Computed values

Crystal & Space group & Case & Theory & Remark & Result \\
\hline
gallium aluminum nitride GaAl$_{7}$N$_{8}$ & Cm & vanadium on the Al site, ordered alloy, Wyckoff position 4b, coordinated by 4 N at an average distance of 1.89 Å & DFT-HSE06 & this method missed its lab check on levels & emission width at 300 K (electron capture at charge +1) 0.66 eV \\
Al$_{4}$Sb$_{3}$As & P-43m & B$_{\mathrm{Sb}}$ defect, atomically ordered alloy & DFT-HSE06 & not converged with the cell's size & emission width at 300 K (electron capture at charge -1) 0.31 eV \\
HfO2 & Pca21 & interstitial Mn & DFT-HSE06 & a lower state may be missing; this method missed its lab check on levels & emission width at 300 K (electron capture at charge +3) 0.86 eV \\
indium aluminum phosphide InAlP$_{2}$ & P-4m2 & Nb$_{\mathrm{Al}}$ defect & DFT-HSE06 & - & emission width at 300 K (electron capture at charge +1) 0.23 eV \\
magnesium zinc selenide MgZn$_{7}$Se$_{8}$ & F-43m & Sb$_{\mathrm{Mg}}$ defect, atomically ordered alloy & DFT-HSE06 & - & emission width at 300 K (electron capture at charge +2) 0.36 eV \\
luzonite AlGa$_{3}$As$_{4}$ & - & C$_{\mathrm{i}}$ defect, atomically ordered alloy & DFT-HSE06 & a lower state may be missing; this method missed its lab check on levels & emission width at 300 K (hole capture at charge -1) 0.35 eV \\
rutile SnO$_{2}$ & - & K$_{\mathrm{Sn}}$ defect & DD-RSH-CAM & - & emission width at 300 K (electron capture at charge +1) 0.69 eV \\
Ge$_{4}$SeS$_{3}$ & P-1 & Zr$_{\mathrm{Ge}}$ defect, chemically ordered alloy, 2i lattice site, coordination shell of 2 S and 1 Se with mean radius 2.48 Å & DFT-HSE06 & - & emission width at 300 K (electron capture at charge +2) 0.27 eV \\
α-Ga2O3 & R-3c & interstitial Mn & DD-RSH-CAM & a lower state may be missing; this method missed its lab check on levels & emission width at 300 K (hole capture at charge +2) 0.85 eV \\
rhombohedral TiBaO$_{3}$ & - & Mo$_{\mathrm{Ti}}$ defect & DFT-HSE06 & - & emission width at 300 K (hole capture at charge +1) 0.72 eV \\
gallium aluminum antimonide GaAlSb$_{2}$ & P-4m2 & C$_{\mathrm{Ga}}$ defect, atomically ordered alloy & DFT-HSE06 & this method missed its lab check on levels & emission width at 300 K (hole capture at charge 0) 0.19 eV \\
c-BN & - & Nb$_{\mathrm{B}}$ defect & DD-RSH-CAM & - & emission width at 300 K (hole capture at charge 0) 0.58 eV \\
magnesium zinc selenide MgZnSe$_{2}$ & P-4m2 & Sn$_{\mathrm{Mg}}$ defect, atomically ordered alloy & DD-RSH-CAM & - & emission width at 300 K (hole capture at charge +1) 0.45 eV \\
cubic Sc2O3 & Ia-3 & interstitial Ta & DD-RSH-CAM & a lower state may be missing; an unsure finite-size correction; this method missed its lab check on levels & emission width at 300 K (electron capture at charge +5) 0.73 eV \\
cubic CdTe & - & Si$_{\mathrm{Cd}}$ defect & DFT-HSE06 & a charge may not be stable & emission width at 300 K (hole capture at charge +1) 0.37 eV \\
ZrSiO4 & I41/amd & interstitial Ni & DFT-HSE06 & a lower state may be missing; this method missed its lab check on levels & emission width at 300 K (hole capture at charge +1) 0.77 eV \\